Relaxed structures from a DFT study of the reaction WCl5 → WCl4* + Cl* (dissociative adsorption) on bare Ta(110)

They can include metastable forms and reference structures, such as a clean host or a free molecule. Learned potentials proposed many of the starting structures, and made any amorphous part.

A slab (Cl5Ta64W), relaxed in r2SCAN+rVV10 with the first 32 atoms held:
70
Lattice="11.4097 0 0 -3.8032 10.7572 0 0 0 27.5" pbc="T T F"
Ta 0.951 1.345 6
Ta 3.803 1.345 6
Ta 6.656 1.345 6
Ta 9.508 1.345 6
Ta 0 4.034 6
Ta 2.852 4.034 6
Ta 5.705 4.034 6
Ta 8.557 4.034 6
Ta -0.951 6.723 6
Ta 1.902 6.723 6
Ta 4.754 6.723 6
Ta 7.606 6.723 6
Ta -1.902 9.412 6
Ta 0.951 9.412 6
Ta 3.803 9.412 6
Ta 6.656 9.412 6
Ta 0 0 8.329
Ta 2.852 0 8.329
Ta 5.705 0 8.329
Ta 8.557 0 8.329
Ta -0.951 2.689 8.329
Ta 1.902 2.689 8.329
Ta 4.754 2.689 8.329
Ta 7.606 2.689 8.329
Ta -1.902 5.379 8.329
Ta 0.951 5.379 8.329
Ta 3.803 5.379 8.329
Ta 6.656 5.379 8.329
Ta -2.852 8.068 8.329
Ta 0 8.068 8.329
Ta 2.852 8.068 8.329
Ta 5.705 8.068 8.329
Ta 0.958 1.354 10.624
Ta 3.815 1.351 10.629
Ta 0.002 4.047 10.629
Ta 2.852 4.034 10.593
Ta 5.703 4.021 10.629
Ta 1.89 6.717 10.629
Ta 4.747 6.713 10.624
Ta 6.665 1.338 10.654
Ta 9.507 1.36 10.667
Ta 8.557 4.034 10.652
Ta -0.96 6.73 10.654
Ta 7.607 6.708 10.666
Ta -1.887 9.417 10.666
Ta 0.951 9.412 10.652
Ta 3.789 9.408 10.667
Ta 6.656 9.413 10.652
Ta 1.936 2.737 12.842
Ta 3.77 5.33 12.842
Ta 2.928 0.046 12.922
Ta 5.651 0.031 12.899
Ta 0.079 0.112 12.893
Ta 4.757 2.688 12.897
Ta 7.56 2.73 12.899
Ta -0.933 2.776 12.922
Ta -1.854 5.338 12.9
Ta 6.638 5.292 12.923
Ta 0.947 5.381 12.897
Ta 0.054 8.037 12.899
Ta 2.777 8.022 12.922
Ta 5.626 7.956 12.893
Ta 8.55 8.073 12.992
Ta 4.761 10.752 12.992
W 6.656 9.412 14.817
Cl 9.92 1.151 14.889
Cl 7.195 6.915 14.889
Cl 4.123 9.088 14.889
Cl -2.22 9.736 14.889
Cl 6.657 9.411 17.187

A slab (Cl5Ta64W), relaxed in r2SCAN+rVV10 with the first 32 atoms held:
70
Lattice="11.4097 0 0 -3.8032 10.7572 0 0 0 27.5" pbc="T T F"
Ta 0.951 1.345 6
Ta 3.803 1.345 6
Ta 6.656 1.345 6
Ta 9.508 1.345 6
Ta 0 4.034 6
Ta 2.852 4.034 6
Ta 5.705 4.034 6
Ta 8.557 4.034 6
Ta -0.951 6.723 6
Ta 1.902 6.723 6
Ta 4.754 6.723 6
Ta 7.606 6.723 6
Ta -1.902 9.412 6
Ta 0.951 9.412 6
Ta 3.803 9.412 6
Ta 6.656 9.412 6
Ta 0 0 8.329
Ta 2.852 0 8.329
Ta 5.705 0 8.329
Ta 8.557 0 8.329
Ta -0.951 2.689 8.329
Ta 1.902 2.689 8.329
Ta 4.754 2.689 8.329
Ta 7.606 2.689 8.329
Ta -1.902 5.379 8.329
Ta 0.951 5.379 8.329
Ta 3.803 5.379 8.329
Ta 6.656 5.379 8.329
Ta -2.852 8.068 8.329
Ta 0 8.068 8.329
Ta 2.852 8.068 8.329
Ta 5.705 8.068 8.329
Ta 0.958 1.355 10.623
Ta 3.814 1.351 10.629
Ta 0.002 4.046 10.628
Ta 2.852 4.034 10.594
Ta 5.703 4.022 10.629
Ta 1.89 6.717 10.629
Ta 4.747 6.713 10.624
Ta 6.664 1.338 10.653
Ta 9.507 1.36 10.668
Ta 8.557 4.034 10.651
Ta -0.96 6.73 10.652
Ta 7.608 6.709 10.667
Ta -1.887 9.417 10.667
Ta 0.951 9.413 10.651
Ta 3.789 9.409 10.668
Ta 6.656 9.413 10.651
Ta 1.935 2.736 12.843
Ta 3.77 5.331 12.843
Ta 2.928 0.045 12.922
Ta 5.65 0.031 12.897
Ta 0.078 0.11 12.891
Ta 4.756 2.689 12.896
Ta 7.56 2.731 12.898
Ta -0.934 2.776 12.921
Ta -1.853 5.338 12.898
Ta 6.639 5.292 12.922
Ta 0.949 5.38 12.896
Ta 0.054 8.037 12.898
Ta 2.777 8.023 12.921
Ta 5.627 7.958 12.891
Ta 8.553 8.07 12.994
Ta 4.757 10.756 12.993
W 6.655 9.413 14.819
Cl 9.924 1.149 14.89
Cl 7.19 6.919 14.89
Cl 4.125 9.085 14.89
Cl -2.224 9.738 14.891
Cl 6.655 9.414 17.189

A slab (Cl5Ta64W), relaxed in r2SCAN+rVV10 with the first 32 atoms held:
70
Lattice="11.4097 0 0 -3.8032 10.7572 0 0 0 27.5" pbc="T T F"
Ta 0.951 1.345 6
Ta 3.803 1.345 6
Ta 6.656 1.345 6
Ta 9.508 1.345 6
Ta 0 4.034 6
Ta 2.852 4.034 6
Ta 5.705 4.034 6
Ta 8.557 4.034 6
Ta -0.951 6.723 6
Ta 1.902 6.723 6
Ta 4.754 6.723 6
Ta 7.606 6.723 6
Ta -1.902 9.412 6
Ta 0.951 9.412 6
Ta 3.803 9.412 6
Ta 6.656 9.412 6
Ta 0 0 8.329
Ta 2.852 0 8.329
Ta 5.705 0 8.329
Ta 8.557 0 8.329
Ta -0.951 2.689 8.329
Ta 1.902 2.689 8.329
Ta 4.754 2.689 8.329
Ta 7.606 2.689 8.329
Ta -1.902 5.379 8.329
Ta 0.951 5.379 8.329
Ta 3.803 5.379 8.329
Ta 6.656 5.379 8.329
Ta -2.852 8.068 8.329
Ta 0 8.068 8.329
Ta 2.852 8.068 8.329
Ta 5.705 8.068 8.329
Ta 0.952 1.341 10.609
Ta 9.512 1.353 10.607
Ta -0.007 4.046 10.607
Ta 8.555 4.049 10.632
Ta -0.97 6.727 10.629
Ta 1.891 6.718 10.636
Ta 4.762 6.716 10.646
Ta 7.599 6.73 10.644
Ta -1.903 9.413 10.648
Ta 3.798 9.409 10.63
Ta 3.806 1.343 10.661
Ta 6.653 1.362 10.659
Ta 2.849 4.023 10.679
Ta 5.698 4.034 10.651
Ta 0.934 9.407 10.661
Ta 6.671 9.416 10.674
Ta 10.438 2.742 12.806
Ta 0.079 0.048 12.927
Ta 2.797 0.026 12.908
Ta 8.621 0.096 12.886
Ta 1.846 2.606 12.945
Ta 4.73 2.709 12.879
Ta 7.603 2.755 12.927
Ta 6.711 5.34 12.9
Ta -1.906 5.407 12.905
Ta 0.856 5.382 12.893
Ta -2.815 8.04 12.893
Ta -0.064 8.027 12.935
Ta 2.789 7.998 12.896
Ta 5.704 0.006 12.984
Ta 3.856 5.356 12.958
Ta 5.707 8.036 13.008
Cl 2.348 4.313 14.754
W 3.776 9.461 14.803
Cl 1.273 9.149 14.943
Cl 6.278 9.736 14.928
Cl 7.037 1.13 14.956
Cl 4.345 7.062 15.011

A slab (Cl5Ta64W), relaxed in r2SCAN+rVV10 with the first 32 atoms held:
70
Lattice="11.4097 0 0 -3.8032 10.7572 0 0 0 27.5" pbc="T T F"
Ta 0.951 1.345 6
Ta 3.803 1.345 6
Ta 6.656 1.345 6
Ta 9.508 1.345 6
Ta 0 4.034 6
Ta 2.852 4.034 6
Ta 5.705 4.034 6
Ta 8.557 4.034 6
Ta -0.951 6.723 6
Ta 1.902 6.723 6
Ta 4.754 6.723 6
Ta 7.606 6.723 6
Ta -1.902 9.412 6
Ta 0.951 9.412 6
Ta 3.803 9.412 6
Ta 6.656 9.412 6
Ta 0 0 8.329
Ta 2.852 0 8.329
Ta 5.705 0 8.329
Ta 8.557 0 8.329
Ta -0.951 2.689 8.329
Ta 1.902 2.689 8.329
Ta 4.754 2.689 8.329
Ta 7.606 2.689 8.329
Ta -1.902 5.379 8.329
Ta 0.951 5.379 8.329
Ta 3.803 5.379 8.329
Ta 6.656 5.379 8.329
Ta -2.852 8.068 8.329
Ta 0 8.068 8.329
Ta 2.852 8.068 8.329
Ta 5.705 8.068 8.329
Ta 0.944 1.345 10.618
Ta 3.79 1.367 10.643
Ta 9.536 1.374 10.564
Ta -0.009 4.043 10.62
Ta 5.696 4.038 10.636
Ta -0.958 6.722 10.637
Ta 7.604 6.706 10.631
Ta -1.907 9.411 10.641
Ta 3.788 9.403 10.611
Ta 6.648 1.351 10.655
Ta 2.841 4.03 10.673
Ta 8.544 4.031 10.656
Ta 1.877 6.718 10.653
Ta 4.765 6.736 10.668
Ta 0.928 9.419 10.694
Ta 6.666 9.409 10.691
Ta 8.654 0.153 12.727
Ta 2.755 0.094 12.87
Ta 4.731 2.724 12.857
Ta 7.533 2.709 12.931
Ta 10.415 2.728 12.859
Ta 6.723 5.316 12.869
Ta -1.879 5.391 12.912
Ta 0.871 5.373 12.931
Ta -2.818 7.985 12.886
Ta 2.773 8.003 12.859
Ta 5.738 0.013 13.04
Ta 0.07 0.062 12.986
Ta 1.807 2.638 12.95
Ta 3.861 5.359 12.993
Ta -0.076 8.02 12.973
Ta 5.695 8.092 13.052
W 3.767 9.658 14.604
Cl 2.376 4.265 14.782
Cl 7.418 9.094 14.827
Cl 0.182 9.774 14.791
Cl 4.284 7.005 14.906
Cl 3.702 10.096 16.858

A slab (Cl5Ta64W), relaxed in r2SCAN+rVV10 with the first 32 atoms held:
70
Lattice="11.4097 0 0 -3.8032 10.7572 0 0 0 27.5" pbc="T T F"
Ta 0.951 1.345 6
Ta 3.803 1.345 6
Ta 6.656 1.345 6
Ta 9.508 1.345 6
Ta 0 4.034 6
Ta 2.852 4.034 6
Ta 5.705 4.034 6
Ta 8.557 4.034 6
Ta -0.951 6.723 6
Ta 1.902 6.723 6
Ta 4.754 6.723 6
Ta 7.606 6.723 6
Ta -1.902 9.412 6
Ta 0.951 9.412 6
Ta 3.803 9.412 6
Ta 6.656 9.412 6
Ta 0 0 8.329
Ta 2.852 0 8.329
Ta 5.705 0 8.329
Ta 8.557 0 8.329
Ta -0.951 2.689 8.329
Ta 1.902 2.689 8.329
Ta 4.754 2.689 8.329
Ta 7.606 2.689 8.329
Ta -1.902 5.379 8.329
Ta 0.951 5.379 8.329
Ta 3.803 5.379 8.329
Ta 6.656 5.379 8.329
Ta -2.852 8.068 8.329
Ta 0 8.068 8.329
Ta 2.852 8.068 8.329
Ta 5.705 8.068 8.329
Ta 0.954 1.343 10.606
Ta 6.68 1.36 10.608
Ta 9.515 1.353 10.618
Ta -0.003 4.018 10.617
Ta 2.839 4.015 10.618
Ta 5.71 4.026 10.639
Ta 8.569 4.018 10.641
Ta -0.948 6.693 10.609
Ta 4.776 6.716 10.628
Ta -1.891 9.407 10.637
Ta 6.673 9.426 10.634
Ta 3.813 1.338 10.655
Ta 1.906 6.738 10.701
Ta 7.622 6.724 10.683
Ta 0.958 9.408 10.683
Ta 3.795 9.409 10.704
Ta 3.765 5.236 12.835
Ta 0.06 0.049 12.881
Ta 5.722 0.147 12.892
Ta 8.555 0.078 12.939
Ta 1.899 2.603 12.869
Ta 7.667 2.631 12.884
Ta -0.925 2.68 12.876
Ta 4.801 2.681 12.908
Ta -1.788 5.3 12.905
Ta 0.907 5.311 12.945
Ta -0.081 8.005 12.859
Ta 5.815 8.151 12.85
Ta -0.982 10.747 12.909
Ta 6.62 5.363 13.024
Ta -2.791 8.103 12.968
Ta 2.885 8.053 13.14
W 4.932 6.535 14.68
Cl 1.058 9.339 14.692
Cl 8.375 6.346 14.799
Cl 2.263 6.168 14.885
Cl 4.467 9.251 14.886
Cl 5.423 6.178 16.905
